Computed values

Compound & Space group & Functional & Formation energy [eV per atom] \\
\hline
HfPdAu & P4/nmm, #129 & r2SCAN & -0.79 \\
Pb9C36ClF17 & P1, #1 & r2SCAN+rVV10 & -1.04 \\